Computed values

* clean Cu(111), reaction MoCp2H2 → C10H11Mo* + H* (by C-H scission; MoCp2H2 = bis(cyclopentadienyl)dihydridomolybdenum), simulation cell cross-section 0.88 nm²: rev-vdW-DF2//r2SCAN+rVV10 (remark: not checked against measurements) energy change of reaction from isolated reactants to adsorbed products -1.11 eV
* Si(111) surface with each topmost Si atom capped by one CH3, O atom (in CO2; bonded to C, and to Si of the surface) of reacted CO2 (turned into C2H3O2 (with CH3 from the slab, on Si)), at a coverage of 0.87/nm²: r2SCAN+rVV10 (remark: other products may be lower) bond distance R(O–C) 1.33 Å, adsorbate–substrate bond distance d(O–Si) 1.73 Å, vertical offset Δz from the highest non-H atom of the pre-adsorption surface -0.3 Å
* thermal ALD of Rh on Rh(111) from Rh(acac)3, then CH3CH(CH3)OH, doses: 10 Pa for 2 s then 100 Pa for 10 s, with 5 s purges, acac: acetylacetonate: a mean-field microkinetic model on rev-vdW-DF2 (worse than guessing on published processes) (remark: this model missed its lab check; the model has no sink for the precursor's carbon, so any that stays limits growth; no growth of Rh, with solid C favoured; that may be false, as this functional puts deposition too far uphill) net Rh growth per cycle at 100 °C 0.00 atoms/nm², net Rh growth per cycle at 200 °C 0.00 atoms/nm², net Rh growth per cycle at 300 °C 0.00 atoms/nm², net Rh growth per cycle at 400 °C 0.00 atoms/nm²
* lutetium-doped wurtzite Ga0.75Sc0.25N (4.17% of cation sites), fully relaxed, single Ga34Sc12Lu2N48 SQS: r2SCAN+rVV10 V per cation 24.38 Å³, ratio of lattice constants c/a 1.580, u_avg (wurtzite internal parameter) 0.3853
* Ti(NH)F4* → Ti(HF)NF3* on N/Ti-terminated TiN(100): harmonic transition-state theory on rev-vdW-DF2 (remark: this method missed its lab check on barriers) log10 k_fwd (s⁻¹) at 200 °C -6.6, log10 k_fwd (s⁻¹) at 300 °C -3.2, log10 k_fwd (s⁻¹) at 400 °C -0.7, log₁₀ of the backward rate constant kb (s⁻¹) at 300 °C 11.2
* polar orthorhombic (Pca21) HfO2 with Mg on 3.12% of the cation sites and compensating vacancies on 1.56% of the O sites, (001) film at +3% biaxial strain, one quasi-random Hf31MgO63 cell, lowest unconstrained path found for polarization reversal in 32 formula units: r2SCAN+rVV10 transition-state cell volume normalized per cation site 34.64 Å³, computed E_gap (at the transition state) 4.16 eV
* O vacancy decorated with 2 H atoms near the amorphous Al2O3/amorphous InGaZnO4 interface, 1.6 angstroms inside the InGaZnO4 (amorphous) from interface 2: HISS (remark: one site in one model; a metastable level in HSE06; the glass itself may hold the carrier; the passivant doesn't stay bonded at the defect; the same calculation in HSE06 missed its lab check) Et − Ev (+1/0), a-InGaZnO4 2.66 eV
* aqueous cleavage of the Si-O bond of Si(CH3)3-OSi(OH)3 (a cluster model of a silylated oxide or low-k film) by NH2OH (by its O), adduct-free direct pathway, 1 M etchant, 3 added explicit waters: r2SCAN-D4/SMD//B3LYP-D4 (remark: this method missed its lab check; the change with temperature is unreliable; a lower path may exist) decadic logarithm of the Eyring–Polanyi rate per bond in s⁻¹ at 80 °C with etchant at 1 mol dm⁻³ -5.8
* isolated W adatom on single-layer MoS2: r2SCAN+rVV10 (remark: this method missed its lab check on metal adatoms; one such structure, met by chance) atomic adsorption energy with respect to the isolated atom, once incorporated into or reconstructing the surface -4.421 eV
* TS3 for Si–N cleavage in SiF3-NH2 (Si3N4 cluster model) by HF2⁻ in water, 3 further explicit waters, etchant at 1 mol/L, associative path; at this point: Si-O forms: ωB97M-V/SMD//B3LYP-D4 Wiberg bond order between the central Si and the leaving N 0.50, IAO partial charge of the central Si 2.06 e, leaving-nitrogen IAO charge -0.80 e, Wiberg index of the developing Si···O bond 0.05
* gas-phase dissociative electron attachment e⁻ + Ni(acac)2 → Ni(acac) + acac⁻, acac: acetylacetonato: PBE0-D3(BJ)//ωB97X-D3(BJ) (remark: not checked against measurements; a ground state's spin is unsure) 0 K thermochemical limit for the reaction 1.05 eV
* short-circuited Mo(110)/wurtzite AlN(0001)/Mo(110) capacitor, 6 cation planes thick, bcc Mo strained to fit the film, abrupt single-domain model, planes counted from the interface that the polarization points away from: r2SCAN+rVV10 (remark: not checked against measurements) PDOS of cation plane 1 at the Fermi level 0.0088 per eV per cation, PDOS of cation plane 2 at the Fermi level 0.00067 per eV per cation, PDOS of cation plane 3 at the Fermi level 0.00012 per eV per cation, PDOS of cation plane 4 at the Fermi level 0.00047 per eV per cation, PDOS of cation plane 5 at the Fermi level 0.0039 per eV per cation, PDOS of cation plane 6 at the Fermi level 0.023 per eV per cation
* Cl at the Σ5 (310)[001] symmetric tilt grain boundary in bcc Mo, most stable site, one solute atom per 0.78 nm²: DFT (r2SCAN) d_min(Cl-Mo) at the Cl solute 2.46 Å, QTAIM charge of the Cl solute -0.83 e, volume of the Voronoi polyhedron around the Cl solute 16.5 Å³
* orthorhombic Hf0.5Zr0.5O2 capacitor with TiN(111) electrodes and an excess of 5.6 oxygen atoms per nm², added Al atom (bonded to 2 O at 1.85 to 2.11 Å, 2 N at 1.95 to 2.04 Å and 1 Ti at 2.96 Å; in the electrode's outer plane that the polarization points towards) at Al on N's site (in the electrode's outer plane that the polarization points towards) in a stack: r2SCAN ΔSCF (remark: atoms' shifts narrowly missed their lab check; one small model of the interface; the oxide has a head-to-head domain wall; includes a wider rearrangement of the stack; atoms move off their sites; the oxide's binding energies are probably too high) XPS binding energy of Al 2p with respect to the Fermi level, calibrated to a single experimental line 74.29 eV
* a-Ta2O5 with an OH site density of 4.7 sites/nm², reaction O-H* + MoO2Cl2 → O-MoOCl2(OH)*, simulation cell cross-section 1.27 nm²: HSE06-D3(BJ)//r2SCAN+rVV10 (remark: r2SCAN+rVV10 missed its lab check on barriers; a lower path may exist; a proton moves first, over the path's highest saddle; one patch of a glass that a learned potential made; the slab has a lower form) transition-state energy of a proton's move on adsorption (relative to the separated reactants) -1.21 eV
* cyclo[C(CHCH2)CCHCHCH]* + * → cyclo[C(CHCH2)CCCHCH]* + H* over Ru(10-15): rev-vdW-DF2 (remark: not checked against measurements) reaction energy at infinite separation of the adsorbed species 0.04 eV